First-principles data

compound, symmetry, measured, method, result
NaBi(CO3)2, "Pmc2_1, #26", -, HSE, electronic dielectric constant 3.21; frequency of the lowest-lying optic mode at the zone centre -95 cm-1; top of the phonon spectrum at Γ with the LO–TO correction applied 1601 cm-1
La2(CN2)3, "R-3c, #167", -, r²SCAN, electronic dielectric constant 3.46; frequency of the lowest-lying optic mode at the zone centre 55 cm-1; top of the phonon spectrum at Γ with the LO–TO correction applied 2214 cm-1; lowest polar phonon frequency 151 cm-1; Δn(0) 1.00
TlScTe2, R-3m, -, r²SCAN, electronic dielectric constant 11.04
orthorhombic CsAgCl2, -, -, r²SCAN, electronic dielectric constant 3.10; min. optical phonon freq. 32 cm-1; top of the phonon spectrum at Γ with the LO–TO correction applied 214 cm-1; frequency ω for in-phase motion of silver and its periodic copies 78 cm-1
Sr3CaBr8, "Pm-3m, #221", -, r²SCAN, electronic dielectric constant 3.19
PbGeS3, "Pnma, #62", -, r²SCAN, electronic dielectric constant 10.05; min. optical phonon freq. 31 cm-1; top of the phonon spectrum at Γ with the LO–TO correction applied 347 cm-1; greatest of the three principal refractive indices 3.29; ⟨Z*⟩(Ge) 4.16 e
CsKLiGaF6, "P4/nmm, #129", -, r²SCAN, electronic dielectric constant 2.18; frequency of the lowest-lying optic mode at the zone centre 57 cm-1; top of the phonon spectrum at Γ with the LO–TO correction applied 571 cm-1; mean wavenumber of the polar vibrational modes 156 cm-1
YCuTe2, "P3m1, #156", -, r²SCAN, electronic dielectric constant 10.59; frequency of the lowest-lying optic mode at the zone centre 69 cm-1; top of the phonon spectrum at Γ with the LO–TO correction applied 201 cm-1
MgB2C2, I4/mcm, -, r²SCAN, electronic dielectric constant 13.69; frequency of the lowest-lying optic mode at the zone centre 91 cm-1; top of the phonon spectrum at Γ with the LO–TO correction applied 1389 cm-1
Li2LaSiN3, "C2/m, #12", -, r²SCAN, electronic dielectric constant 4.97; frequency of the lowest-lying optic mode at the zone centre -106 cm-1; top of the phonon spectrum at Γ with the LO–TO correction applied 958 cm-1
SrSiF6, "R-3m, #166", -, r²SCAN, electronic dielectric constant 2.13
CaThF6, "P321, #150", -, HSE, electronic dielectric constant 2.44; frequency of the lowest-lying optic mode at the zone centre -45 cm-1; top of the phonon spectrum at Γ with the LO–TO correction applied 528 cm-1
pyrite PtN2, -, -, r²SCAN, electronic dielectric constant 17.89; frequency of the lowest-lying optic mode at the zone centre 179 cm-1; top of the phonon spectrum at Γ with the LO–TO correction applied 905 cm-1; dielectric factor 1/ε∞ − 1/ε0 in the Fröhlich coupling 0.0042
TeCl, "C2/m, #12", -, r²SCAN, electronic dielectric constant 8.36
NaMgPO4, "Pca2_1, #29", -, r²SCAN, electronic dielectric constant 2.24
TlAgZnTe2, I-4m2, -, r²SCAN, electronic dielectric constant 11.68
LaAg(IO3)4, "Cc, #9", -, r²SCAN, electronic dielectric constant 3.93
LiPb2Br5, "I4/mcm, #140", -, r²SCAN, electronic dielectric constant 4.28
Lu3In3GeF22, "R-3, #148", -, r²SCAN, electronic dielectric constant 2.09; frequency of the lowest-lying optic mode at the zone centre 50 cm-1; top of the phonon spectrum at Γ with the LO–TO correction applied 657 cm-1
BaLa2S4, I-42d, -, r²SCAN, electronic dielectric constant 6.59
K4GeSe4, "P-43n, #218", -, r²SCAN, electronic dielectric constant 3.67
CaZnAsH, "P3m1, #156", -, r²SCAN, electronic dielectric constant 9.25; frequency of the lowest-lying optic mode at the zone centre 141 cm-1; top of the phonon spectrum at Γ with the LO–TO correction applied 1397 cm-1; mean wavenumber of the polar vibrational modes 168 cm-1
ilmenite-type LiNbO3, -, "LiNbO3 (R3c): electronic permittivity = 4.5 (single crystal, at 1060 nm, square of refractive index at 1.06 um)", r²SCAN, electronic dielectric constant 4.15; frequency of the lowest-lying optic mode at the zone centre 174 cm-1; top of the phonon spectrum at Γ with the LO–TO correction applied 825 cm-1
CsIn(OH)4, "C2, #5", -, r²SCAN, electronic dielectric constant 2.82; frequency of the lowest-lying optic mode at the zone centre 49 cm-1; top of the phonon spectrum at Γ with the LO–TO correction applied 3747 cm-1